Simulation summary

At the r2SCAN level, a Ga atom (bonded to 5 O; 3.65 Å from the defect) at an O vacancy holding two H (charge 0; as two H on metals; the missing O was bonded to 3 Ga; nearest metals Ga at 1.8 Å, Ga at 1.9 Å, Ga at 2.0 Å, Ga at 2.8 Å and Ga at 3.2 Å) in amorphous form of Ga2O3 (remark: such values missed their lab check; a learned potential made the glass; the sign means little, as η is near 1) shows a NQCC C_Q for Ga-71 of 18.1 MHz and a ηQ of 0.96.

At the HSE06 on r2SCAN geometries level, a Ga atom (bonded to 4 O; to 5 O without the defect; 3.83 Å from the defect) at interstitial H (charge -1; as a hydroxyl; nearest metals Ga at 2.3 Å, Ga at 2.5 Å, Ga at 2.6 Å, Ga at 2.7 Å and Ga at 2.7 Å) in amorphous In-Ga oxide (In:Ga = 1:5) (remark: such values missed their lab check; a learned potential made the glass; metals trap two of the electrons, and in HSE06 such forms are almost never as stable as charge +1; includes a lasting rearrangement of the glass) shows a NQCC C_Q for Ga-71 of -24.2 MHz.

According to LAK on r2SCAN geometries, a Ga atom (bonded to 5 O at 1.84 to 2.25 Å) in amorphous ternary oxide containing indium and gallium in a mole ratio of 3 to 1 (defect-free, quenched sample 8) (remark: such values missed their lab check; a learned potential made the glass) has a NQCC C_Q for Ga-71 of -21.5 MHz.

At the HSE06 on r2SCAN geometries level, a Ga atom (bonded to 4 O; to 5 O without the defect; 3.75 Å from the defect) at interstitial H (charge -1; as H on metal; nearest metals In at 1.8 Å, In at 2.1 Å, Zn at 3.0 Å, In at 3.1 Å and In at 3.4 Å) in amorphous 4:1:1 indium-gallium-zinc oxide (remark: such values missed their lab check; a learned potential made the glass; usually not the lowest form at this charge) shows a NQCC C_Q for Ga-71 of 22.9 MHz.

According to LAK on r2SCAN geometries, a Ga atom (bonded to 4 O; to 5 O without the defect; 3.60 Å from the defect) at an O vacancy (charge +2; the missing O was bonded to 1 In and 2 Ga; nearest metals In at 1.9 Å, Ga at 2.2 Å, Ga at 2.7 Å, Ga at 3.4 Å and Ga at 3.5 Å) in amorphous 3:2:1 indium-gallium-zinc oxide (remark: such values missed their lab check; a learned potential made the glass; includes a lasting rearrangement of the glass) has a NQCC C_Q for Ga-71 of -24.2 MHz.

At the LAK on r2SCAN geometries level, a Ga atom (bonded to 4 O; 3.31 Å from the defect) at an O vacancy (charge +2; the missing O was bonded to 3 Zn; nearest metals Zn at 2.1 Å, Zn at 2.7 Å, Zn at 2.7 Å, Ga at 3.2 Å and Zn at 3.3 Å) in amorphous ternary oxide containing gallium and zinc in a mole ratio of 1 to 2 (remark: such values missed their lab check; a learned potential made the glass; includes a lasting rearrangement of the glass) shows a NQCC C_Q for Ga-71 of 19.8 MHz.

At the HSE06 on r2SCAN geometries level, a Ga atom (bonded to 4 O; to 5 O without the defect; 2.65 Å from the defect) at an O vacancy with one H 3.2 Å away (charge -1; as H on metal; the missing O was bonded to 3 In and 1 Ga; the metals nearest to the vacant site are Ga at 1.7 Å, In at 1.8 Å, In at 2.5 Å, Ga at 3.6 Å and Ga at 3.7 Å) in amorphous In-Ga oxide (In:Ga = 1:1) (remark: such values missed their lab check; a learned potential made the glass; metals trap two of the electrons, and in HSE06 such forms are almost never as stable as charge +1) shows a NQCC C_Q for Ga-71 of 27.2 MHz.

According to r2SCAN, a Ga atom (bonded to 4 O; 3.98 Å from the defect) at an O vacancy with one H 3.7 Å away (charge -1; as H on metal; the missing O was bonded to 1 In, 1 Ga and 2 Zn; the metals nearest to the vacant site are Zn at 1.6 Å, In at 2.0 Å, In at 2.2 Å, Zn at 2.3 Å and Ga at 3.0 Å) in amorphous 4:2:3 indium-gallium-zinc oxide (remark: such values missed their lab check; a learned potential made the glass; it may ionize in a larger cell; metals trap two of the electrons, and in HSE06 such forms are almost never as stable as charge +1) has a NQCC C_Q for Ga-71 of -14.0 MHz and a ηQ of 0.89.

At the r2SCAN level, a Ga atom (bonded to 4 O; 2.96 Å from the defect) at an O vacancy holding one H (charge +1; as H on metal; the missing O was bonded to 3 Ga; nearest metals Ga at 1.7 Å, Ga at 2.1 Å, Ga at 3.0 Å, Ga at 3.0 Å and Zn at 3.1 Å) in amorphous ternary oxide containing gallium and zinc in a mole ratio of 2 to 1 (remark: such values missed their lab check; a learned potential made the glass) shows a NQCC C_Q for Ga-71 of 26.2 MHz and a ηQ of 0.50.

At the r2SCAN level, a Ga atom (bonded to 4 O; 2.74 Å from the defect) at interstitial H (charge -1; as a hydroxyl; nearest metals Zn at 2.3 Å, Zn at 2.5 Å, Ga at 2.6 Å, Ga at 2.6 Å and Zn at 2.7 Å) in amorphous 1:3:6 indium-gallium-zinc oxide (remark: such values missed their lab check; a learned potential made the glass; it may ionize in a larger cell; metals trap two of the electrons, and in HSE06 such forms are almost never as stable as charge +1; the sign means little, as η is near 1) shows a NQCC C_Q for Ga-71 of -8.8 MHz and a ηQ of 0.95.

At the LAK on r2SCAN geometries level, a Ga atom (bonded to 5 O; 3.95 Å from the defect) at an O vacancy (charge 0; the missing O was bonded to 1 In, 1 Ga and 1 Zn; nearest metals In at 1.8 Å, Ga at 2.0 Å, Zn at 2.2 Å, In at 3.3 Å and In at 3.5 Å) in amorphous 2:3:1 indium-gallium-zinc oxide (remark: such values missed their lab check; a learned potential made the glass; includes a lasting rearrangement of the glass; the sign means little, as η is near 1) shows a NQCC C_Q for Ga-71 of -13.8 MHz.

At the LAK on r2SCAN geometries level, a Ga atom (bonded to 5 O; 3.99 Å from the defect) at interstitial H (charge +1; as a hydroxyl; nearest metals Ga at 2.4 Å, Ga at 2.4 Å, Ga at 3.0 Å, Ga at 3.1 Å and In at 3.4 Å) in amorphous ternary oxide containing indium and gallium in a mole ratio of 1 to 2 (remark: such values missed their lab check; a learned potential made the glass) shows a NQCC C_Q for Ga-71 of 8.4 MHz.

According to r2SCAN, a Ga atom (bonded to 5 O; 3.88 Å from the defect) at an O vacancy (charge 0; the missing O was bonded to 1 In and 2 Zn; nearest metals Zn at 1.6 Å, In at 1.6 Å, Zn at 1.9 Å, Ga at 3.4 Å and Ga at 3.6 Å) in amorphous 1:2:1 indium-gallium-zinc oxide (remark: such values missed their lab check; a learned potential made the glass; the sign means little, as η is near 1) has a NQCC C_Q for Ga-71 of 8.8 MHz and a ηQ of 0.90.

At the LAK on r2SCAN geometries level, a Ga atom (bonded to 4 O at 1.83 to 1.88 Å) (the higher in coupling of 2 such) in amorphous 1:1:4 indium-gallium-zinc oxide (defect-free, quenched sample 5) (remark: such values missed their lab check; a learned potential made the glass) shows a NQCC C_Q for Ga-71 of 15.2 MHz.

According to HSE06 on r2SCAN geometries, a Ga atom (bonded to 5 O; 3.85 Å from the defect) at an O vacancy with one H 2.4 Å away (charge -1; as H on metal; the missing O was bonded to 1 Ga and 2 Zn; the metals nearest to the vacant site are Zn at 1.5 Å, Ga at 1.6 Å, Zn at 1.6 Å, Zn at 3.5 Å and Ga at 3.6 Å) in amorphous InGaZnO4 of low density (5.24 g/cm³) (remark: such values missed their lab check; a learned potential made the glass; metals trap two of the electrons, and in HSE06 such forms are almost never as stable as charge +1) has a NQCC C_Q for Ga-71 of -8.8 MHz.

At the r2SCAN level, a Ga atom (bonded to 5 O; to 4 O without the defect; 2.39 Å from the defect) at an O vacancy holding two H (charge +2; as one H on metal and a hydroxyl; the missing O was bonded to 2 Ga and 1 Zn; nearest metals Ga at 1.8 Å, Ga at 1.9 Å, Zn at 2.6 Å, Ga at 2.9 Å and Ga at 3.7 Å) in amorphous 1:4:1 indium-gallium-zinc oxide (remark: such values missed their lab check; a learned potential made the glass) shows a NQCC C_Q for Ga-71 of -22.7 MHz and a ηQ of 0.48.

At the HSE06 on r2SCAN geometries level, a Ga atom (bonded to 4 O; 3.54 Å from the defect) at an O vacancy holding one H (charge -1; as H on metal; the missing O was bonded to 2 In and 2 Zn; nearest metals Zn at 1.8 Å, Zn at 1.9 Å, In at 2.4 Å, In at 3.1 Å and Zn at 3.5 Å) in amorphous In-Ga-Zn oxide (In:Ga:Zn = 2:1:3) (remark: such values missed their lab check; a learned potential made the glass; the structure isn't a minimum in HSE06; it may ionize in a larger cell; metals trap two of the electrons, and in HSE06 such forms are almost never as stable as charge +1) shows a NQCC C_Q for Ga-71 of 8.7 MHz.

According to LAK on r2SCAN geometries, a Ga atom (with a share of the trapped electrons; neighbours O at 1.84, 1.89 and 1.93 Å; nearest metal Ga at 2.39 Å; 2.46 Å from the defect) at an O vacancy holding one H (charge -1; as H on metal; the missing O was bonded to 3 Ga; nearest metals Ga at 1.9 Å, Ga at 2.0 Å, Ga at 2.5 Å, Ga at 2.9 Å and Zn at 3.0 Å) in amorphous ternary oxide containing gallium and zinc in a mole ratio of 5 to 1 (remark: such values missed their lab check; a learned potential made the glass; metals trap two of the electrons; includes a lasting rearrangement of the glass) has a NQCC C_Q for Ga-71 of 19.6 MHz and a ηQ of 0.55.

At the HSE06 on r2SCAN geometries level, a Ga atom (bonded to 4 O; 3.06 Å from the defect) at interstitial H (charge -1; as H on metal; nearest metals Zn at 1.6 Å, Zn at 1.8 Å, Ga at 3.1 Å, Ga at 3.1 Å and Zn at 3.3 Å) in amorphous Ga-Zn oxide (Ga:Zn = 1:1) (remark: such values missed their lab check; a learned potential made the glass; usually not the lowest form at this charge) shows a NQCC C_Q for Ga-71 of -16.7 MHz.

According to r2SCAN, a Ga atom (bonded to 4 O; 3.75 Å from the defect) (the lower in coupling of 2 such) at an O vacancy holding one H (charge -1; as H on metal; the missing O was bonded to 2 In and 1 Ga; nearest metals In at 2.0 Å, In at 2.1 Å, Ga at 2.1 Å, Zn at 2.7 Å and Zn at 3.2 Å) in amorphous 2:1:1 indium-gallium-zinc oxide (remark: such values missed their lab check; a learned potential made the glass; it may ionize in a larger cell; metals trap two of the electrons, and in HSE06 such forms are almost never as stable as charge +1) has a NQCC C_Q for Ga-71 of -5.1 MHz and a ηQ of 0.49.

According to r2SCAN with semicore states, a Ga atom (bonded to 5 O at 1.88 to 2.02 Å) in amorphous 2:1:2 indium-gallium-zinc oxide (defect-free, quenched sample 6) (remark: such values missed their lab check; a learned potential made the glass) has a NQCC C_Q for Ga-71 of 30.4 MHz.

At the HSE06 on r2SCAN geometries level, a Ga atom (bonded to 5 O; 2.54 Å from the defect) at interstitial H (charge -1; as a hydroxyl; nearest metals Ga at 2.5 Å, In at 2.6 Å, In at 2.7 Å, Ga at 2.8 Å and In at 3.5 Å) in amorphous ternary oxide containing indium and gallium in a mole ratio of 2 to 1 (remark: such values missed their lab check; a learned potential made the glass; it may ionize in a larger cell; metals trap two of the electrons, and in HSE06 such forms are almost never as stable as charge +1) shows a NQCC C_Q for Ga-71 of -12.8 MHz.

According to LAK on r2SCAN geometries, a Ga atom (bonded to 4 O; 2.63 Å from the defect) at an O vacancy (charge 0; the missing O was bonded to 1 Ga and 3 Zn; nearest metals Zn at 1.5 Å, Zn at 1.6 Å, Zn at 1.6 Å, Ga at 2.6 Å and Zn at 3.2 Å) in amorphous ternary oxide containing gallium and zinc in a mole ratio of 1 to 5 (remark: such values missed their lab check; a learned potential made the glass) has a NQCC C_Q for Ga-71 of -18.5 MHz.